Simulation summary

Calculations on HfGe₂SiO₈ (I4̄m2, no. 119) with DFT (PBEsol) yield a mean electron effective mass of 0.36 m_e.
Calculations on La₂Bi₂O₄SeS (Pm, no. 6) with r2SCAN+D4 yield a mean electron effective mass of 0.93 m_e.
Calculations on Rb₅BrI₄ (I4/mmm, no. 139) with PBEsol+D3(BJ) yield a mean electron effective mass of 0.33 m_e.
Calculations on NaScRuH6 (F-43m) with TM yield a mean electron effective mass of 0.85 m_e.
With DFT (PBEsol), we obtain for MgHg₃Zn₂S₂Se₄ (P1, no. 1) (remark: doubtful: the gap is so narrow that the bands may be inverted) a mean electron effective mass of 0.04 m_e.
With DFT (r2SCAN), we obtain for CdHg₂Zn₂Te₅ (R3m, no. 160) a mean electron effective mass of 0.04 m_e.
Calculations on Be₂HgZnTe₄ (P3m1, no. 156) with r2SCAN+D3(BJ) (remark: doubtful) yield a mean electron effective mass of 0.46 m_e.
Calculations on phase III nitrate of potash with DFT (r2SCAN) yield a mean electron effective mass of 2.73 m_e.
Calculations on AgCuPbSiTe₄ (I4̄, no. 82) with DFT (PBEsol) (remark: doubtful) yield a mean electron effective mass of 1.02 m_e.
Calculations on LaPbO₂Br (I4mm, no. 107) with WC yield a mean electron effective mass of 0.42 m_e.
With DFT (r2SCAN), we obtain for BeScAlSe4 (I-4) a mean electron effective mass of 0.95 m_e.
With DFT-LDA, we obtain for Cd₆TeS₅ (Cm, no. 8) a mean electron effective mass of 0.09 m_e.
Calculations on InAl₅GaP₄Sb₃ (Cm, no. 8) with DFT (r2SCAN) yield a mean electron effective mass of 0.33 m_e.
Calculations on LiCuGa2Se3S (P1) with r2SCAN+rVV10 yield a mean electron effective mass of 0.18 m_e.
With HLE16, we obtain for sodium tin tribromide (NaSnBr₃) (Cmc2₁, no. 36) a mean electron effective mass of 0.98 m_e.
With r2SCAN+D3(BJ)-ATM, we obtain for LaSc₃O₆ (R3, no. 146) (remark: doubtful) a mean electron effective mass of 3.24 m_e.
Calculations on Ba₂ZrGeO₆ (P4/mmm, no. 123) with DFT (PBEsol) yield a mean electron effective mass of 0.31 m_e.
Calculations on Ca₄MgZnP₂As₂ (Cm, no. 8) with DFT (r2SCAN) yield a mean electron effective mass of 0.36 m_e.
With hybrid DFT (HSE06), we obtain for K₄GaI₅ (I4, no. 79) a mean electron effective mass of 0.53 m_e.
With PBEsol+D3(BJ), we obtain for Na₂MgCdAs₂ (P4̄m2, no. 115) a mean electron effective mass of 0.05 m_e.
With DFT (PBEsol), we obtain for BeCuAs (R3̄m, no. 166) a mean electron effective mass of 0.37 m_e.
With vdW-DF-cx, we obtain for NaLi₂P (Fm3̄m, no. 225) a mean electron effective mass of 0.31 m_e.
With mBEEF, we obtain for AlIrF6 (R-3) a mean electron effective mass of 3.08 m_e.
With DFT (PBEsol), we obtain for Ba2Ga4Te3Se5 (Pm) a mean electron effective mass of 0.32 m_e.